Computed values

| formula | space group | system | functional | remark | result |
|---|---|---|---|---|---|
| Rb2Mo3O10 | C2/c | - | HSE06 | - | computed band gap 4.9 eV |
| InGaN2 | Pna21 | - | r2SCAN | - | electronic permittivity by r2SCAN 6.64 |
| orthorhombic copper germanide | - | - | r2SCAN, Reuss's bound at 300 K | - | Reuss bulk modulus at 300 K by r2SCAN 131.8 GPa |
| Cu4HfTe4 | I-42m | - | r2SCAN+rVV10 | - | net moment 0.0 μB/atom |
| triclinic Hf₁₄ZrNbO₃₂ | P1, #1 | - | r2SCAN | the magnetic order is undecided | net moment 0.0 μB/atom |
| monoclinic Ta₅W | C2/m, #12 | (101)-oriented surface | r2SCAN | - | work function 4.9 eV |
| TiTa2N | P4/nmm | neutral N vacancy | r2SCAN | - | change of the net moment by a vacancy 0.00 μB |
| Sr3Lu4O9 | R32 | - | HSE06 | - | computed least direct gap 4.71 eV |
| Tl2SeS | Fmmm | (001) surface | r2SCAN | - | surface energy 0.2 J/m2 |
| orthorhombic BaCaSb₃ | Pnna, #52 | - | r2SCAN+rVV10 | - | volume 33 Å³/atom |
| triclinic NaAg₁₅Cd₈Si₈S₃₂ | P1, #1 | - | r2SCANh | - | computed band gap 2.2 eV |
| Zn7PdHf8F48 | R-3 | - | PBE0 | - | energy of formation -3.4 eV/atom |
| tetragonal CdZnSi₂As₄ | I4̄, #82 | - | r2SCAN | - | net moment 0.0 μB/atom |
| trigonal Ni₃Cu₂Al | P3̄m1, #164 | - | r2SCAN, from the Fermi surface | - | mean plasma frequency 3.75 eV |
| tetragonal BaAu₂Ge₂ | I4/mmm, #139 | - | r2SCAN | - | computed band gap 0.0 eV |
| tetragonal KMgIn₃ | I4̄m2, #119 | - | r2SCAN | - | energy of formation -0.2 eV/atom |
| orthorhombic SrPdGa₂ | Cmcm, #63 | - | r2SCAN | - | density 6.36 g/cm³; energy above competing phases 41 meV/atom; cohesive energy 3.56 eV/atom; states at Fermi level 0.45 per eV per atom |
| Zr2Si | I4/mcm | (110) surface | PBEsol | - | surface energy 2.4 J/m2 |
| antiperovskite Nd₃SnN | - | - | r2SCAN | - | volume 25 Å³/atom |
| AuScO2 | P63/mmc | (10-10) surface | r2SCAN | - | adsorption energy of H2O -0.87 eV |
| tetragonal WBe₁₆Sn₇Ge₈As₃₂ | P4̄, #81 | - | r2SCAN | - | volume 21 Å³/atom |
| monoclinic ordered Ga₁.₇₅Al₀.₂₅Se₅ | Cm, #8 | (100)-oriented surface | r2SCAN+rVV10 | - | surface energy 0.2 J/m2 |
| hexagonal CrGe₂ | P6₂22, #180 | - | r2SCAN | - | largest atomic moment 2.97 μB; magnetisation 0.00 T; size of the spin polarisation at Fermi level 0.00 %; lead of parallel spins over the best other order -179 meV per magnetic atom |
| monoclinic Na₃BN₂ | P2₁/c, #14 | - | r2SCAN+rVV10 | - | energy of formation -0.7 eV/atom |
| hexagonal ZrSbH | P6̄m2, #187 | - | r2SCAN | - | energy of formation -0.7 eV/atom |
| ThCoGa | P-62m | (21-31) surface, no spin | r2SCAN | - | surface energy 1.4 J/m2 |
| orthorhombic Cu₂SnSeS₂ | Cmc2₁, #36 | (100)-oriented surface | HSE06, as a correction to r2SCAN+rVV10 | about 0.3 eV more on a face of like energy | ionisation energy by HSE06 5.39 eV; electron affinity by HSE06 at the most stable face 4.52 eV |
| Mn4Ta2O9 | P-3c1 | - | r2SCAN+U | - | hole mass in the heaviest direction 34.04 mₑ; holes' distance to the next band at their edge 0.00 eV; holes' least distance to the next band, among the states near their edge 0.00 eV; distance from the holes' edge to the other spin's 0.00 eV |
| orthorhombic TiV₃ | Cmmm, #65 | - | r2SCAN | - | density 5.75 g/cm³; energy above competing phases 70 meV/atom; cohesive energy 4.62 eV/atom; states at Fermi level 1.28 per eV per atom |
| YTa2N4 | Cmcm | - | r2SCAN | - | bulk modulus 268 GPa |
| orthorhombic NdB | Cmcm, #63 | - | r2SCAN+D4 | - | energy of formation -0.4 eV/atom |
| Al2GeS | Pna21 | - | the study of doping limits (r2SCAN, against HSE06's band edges) | - | n-type doping limit below the conduction-band bottom 0.473 eV |